Crystal, Symmetry, Theory, ΔE_coh (DMC − DFT) [eV atom⁻¹]
beryllium phosphide (Be3P2), P4_2/nmc, "diffusion Monte Carlo on cohesion (with LDA's fixed nodes, against r2SCAN+rVV10)", -0.42
RbClF2, P4/mmm, "diffusion Monte Carlo on cohesion (with LDA's fixed nodes, against r2SCAN+rVV10)", -0.17
Be3As2, P42/nmc, "diffusion Monte Carlo on cohesion (with LDA's fixed nodes, against r2SCAN+rVV10)", -0.42
zincblende beryllium sulfide, -, "diffusion Monte Carlo on cohesion (with LDA's fixed nodes, against r2SCAN+rVV10)", -0.31
water (H2O), I4_1/amd, "diffusion Monte Carlo on cohesion (with LDA's fixed nodes, against r2SCAN+rVV10)", -0.03
NZP-type sodium zirconium arsenate, -, "diffusion Monte Carlo on cohesion (with LDA's fixed nodes, against r2SCAN)", -0.23
(ClO2F)4(Cl2), P-1, "diffusion Monte Carlo on cohesion (with LDA's fixed nodes, against r2SCAN+rVV10)", -0.33
LaAsO3, P2_1/m, "diffusion Monte Carlo on cohesion (with LDA's fixed nodes, against r2SCAN)", 0.16
delta-ammonium bromide, -, "diffusion Monte Carlo on cohesion (with LDA's fixed nodes, against r2SCAN+rVV10)", 0.02
Be2NH, R-3m, "diffusion Monte Carlo on cohesion (with LDA's fixed nodes, against r2SCAN)", -0.20
yttrium oxide (Y2O3), R-3, "diffusion Monte Carlo on cohesion (with LDA's fixed nodes, against r2SCAN)", 0.12
SrBrCl, Pnma, "diffusion Monte Carlo on cohesion (with LDA's fixed nodes, against r2SCAN+rVV10)", -0.18
KIO4, I41/a, "diffusion Monte Carlo on cohesion (with LDA's fixed nodes, against r2SCAN)", -0.11
bromine monofluoride (BrF), Cmc2_1, "diffusion Monte Carlo on cohesion (with LDA's fixed nodes, against r2SCAN+rVV10)", -0.16
B4C, Cm, "diffusion Monte Carlo on cohesion (with LDA's fixed nodes, against r2SCAN+rVV10)", -0.23
(ClOF3)2(Cl2), P-1, "diffusion Monte Carlo on cohesion (with LDA's fixed nodes, against r2SCAN+rVV10)", -0.31
monoclinic silicon arsenide, -, "diffusion Monte Carlo on cohesion (with LDA's fixed nodes, against r2SCAN+rVV10)", -0.18
KBrF, I4/mmm, "diffusion Monte Carlo on cohesion (with LDA's fixed nodes, against r2SCAN+rVV10)", -0.07
ZrI2, R3m, "diffusion Monte Carlo on cohesion (with LDA's fixed nodes, against r2SCAN+rVV10)", -0.02
CaCl2F8, P4/mcc, "diffusion Monte Carlo on cohesion (with LDA's fixed nodes, against r2SCAN)", -0.27
ScSiTe3, R-3, "diffusion Monte Carlo on cohesion (with LDA's fixed nodes, against r2SCAN+rVV10)", -0.14
Be11C4N2, I4/mmm, "diffusion Monte Carlo on cohesion (with LDA's fixed nodes, against r2SCAN)", -0.28
Rb2LiScF6 (rubidium lithium scandium fluoride), Fm-3m, "diffusion Monte Carlo on cohesion (with LDA's fixed nodes, against r2SCAN)", 0.02
RbBeCl3 (rubidium beryllium chloride), C2/m, "diffusion Monte Carlo on cohesion (with LDA's fixed nodes, against r2SCAN+rVV10)", -0.08
Be10Al2C5N2, R3m, "diffusion Monte Carlo on cohesion (with LDA's fixed nodes, against r2SCAN)", -0.22
silicon dichloride (SiCl2), Pnma, "diffusion Monte Carlo on cohesion (with LDA's fixed nodes, against r2SCAN+rVV10)", -0.03
Sc3SbS6, R3, "diffusion Monte Carlo on cohesion (with LDA's fixed nodes, against r2SCAN+rVV10)", -0.31
barium diselenide (BaSe2), C2/c, "diffusion Monte Carlo on cohesion (with LDA's fixed nodes, against r2SCAN+rVV10)", -0.17
Cs2Li2ZrSe4 (cesium lithium zirconium selenide), C222, "diffusion Monte Carlo on cohesion (with LDA's fixed nodes, against r2SCAN+rVV10)", -0.03
Cs4BSe2I3, C2/m, "diffusion Monte Carlo on cohesion (with LDA's fixed nodes, against r2SCAN)", 0.09
Sc2CBr2, P-3m1, "diffusion Monte Carlo on cohesion (with LDA's fixed nodes, against r2SCAN+rVV10)", -0.25
iodine trichloride (ICl3), P-1, "diffusion Monte Carlo on cohesion (with LDA's fixed nodes, against r2SCAN+rVV10)", -0.20